Calculated properties

| crystal | symmetry | case | functional | surface energy [J/m²] |
|---|---|---|---|---|
| Ba2ScInS5 | Cmc21 | (010) surface, ending in S over InS | r2SCAN+rVV10 | 0.6 |
| CrNb4S8 | P63/mmc | (10-10) surface, ending in half a plane of Nb over 2 S, 2 S, CrNb2, 2 S, 2 S, 2 Nb and 2 S | r²SCAN | 1.1 |
| CsCl-type HoCd | - | (110) facet, outermost layer HoCd, subsurface HoCd | r²SCAN | 1.1 |
| Cs(NH3)OH | P2_1/c | (001) facet, outermost layer H (out of CsH2), subsurface O, O, H, CsH (out of CsH2), H, N, H, 2 H, Cs, H, N, N, H, Cs, 2 H, H, N, H and CsH2 | r2SCAN+rVV10 | 0.4 |
| Tl3BiCl6 | P4_2/m | (110) facet, outermost layer half a plane of Tl, subsurface Cl | r2SCAN+rVV10 | 0.2 |
| CaIn | I4/mmm | (001) facet, outermost layer half a plane of Ca, subsurface Ca | r²SCAN | 0.9 |
| LaAg2Si2 | I4/mmm | (112) surface, ending in Si over LaAg2 | r²SCAN | 1.1 |
| HfCuGa | P6_3/mmc | (0001) facet, outermost layer half a plane of Hf, subsurface CuGa | r²SCAN | 2.0 |
| BaMg2Sb2 | I4/mmm | (001) facet, outermost layer half a plane of Ba, subsurface Sb | r2SCAN+rVV10 | 0.6 |
| CaZnSn | P6_3/mmc | (10-10) facet, outermost layer Zn (out of ZnSn), subsurface Sn (out of ZnSn) and 2 Ca | r²SCAN | 0.9 |
| CaLa2TiO6 | P2_1/c | (10-1) facet, outermost layer O, subsurface O and O | r²SCAN | 1.1 |
| YPt2In | P6_3/mmc | (10-12) facet, outermost layer Pt, subsurface YPt | r²SCAN | 1.3 |
| Ba4B2ON4 | Cmce | (310) facet, outermost layer N, subsurface Ba | r²SCAN | 0.7 |
| TaCr2 | P6_3/mmc | (10-10) facet, outermost layer half a plane of Cr, subsurface 2 Cr and Ta2Cr | r²SCAN | 3.5 |
| ScFe6Sn6 | P6/mmm | (10-11) surface, ending in 2 Sn over 3 Fe | r²SCAN | 1.1 |
| SrMgP3O2N5 | P2_1/c | (001) facet, outermost layer P, subsurface 2 N | r²SCAN | 1.5 |
| Ti2Ni2GaSb | I-42d | (101) facet, outermost layer half a plane of Ni, subsurface TiSb, Ni and TiGa | r²SCAN | 2.0 |
| ZnVP2O7 | P21/c | (110) surface, ending in O over O and ZnVO5 | r2SCAN+U | 0.8 |
| Ti5TaC4 | C2/m | (100) facet, outermost layer Ti2C, subsurface TiTaC2 | r²SCAN | 1.8 |
| CaLaMg | P4/nmm | (101) facet, outermost layer half a plane of Mg, subsurface CaLa | r²SCAN | 0.7 |
| Sc4Ir7Si6 | Im-3m | (211) facet, outermost layer half a plane of Sc, subsurface Si | r²SCAN | 2.1 |
| AgMo6Te6 | C2/m | (001) facet, outermost layer half a plane of Ag, subsurface Te | r2SCAN+rVV10 | 0.4 |
| Zr4NbC4 | I4/m | (101) facet, outermost layer Zr, subsurface C, Zr and C | r²SCAN | 2.3 |
| Mg6Ge2Si | Immm | (110) facet, outermost layer 3 Mg, subsurface Ge2Si | r²SCAN | 0.7 |
| LaRuSi3 | I4mm | (100) facet, outermost layer LaRuSi3, subsurface LaRuSi3 | r²SCAN | 1.4 |
| vacancy-ordered double perovskite Rb2ZrCl6 | Fm-3m | (331) facet, outermost layer 2 Cl (out of RbCl3), subsurface RbCl (out of RbCl3) and Zr | r2SCAN+rVV10 | 0.2 |
| Sr3Hf2O7 | Ccce | (001) facet, outermost layer 2 O, subsurface Sr3Hf2O3 | r²SCAN | 1.2 |
| TiIrGe | Pnma | (101) facet, outermost layer Ge, subsurface Ti | r²SCAN | 1.9 |
| LuB2C2 | P4/mbm | (100) surface, ending in half a plane of Lu over B | r²SCAN | 2.4 |
| ZnNbO3F | C2/m | (20-1) facet, outermost layer F, subsurface Zn and 2 O | r²SCAN | 0.7 |
| layered perovskite RbLaNb2O7 | Imma | (010) facet, outermost layer half a plane of Rb, subsurface O | r²SCAN | 0.3 |
| Ni2P2O7 | C2/m | (11-1) facet, outermost layer 2 O, subsurface P | r2SCAN+U | 1.1 |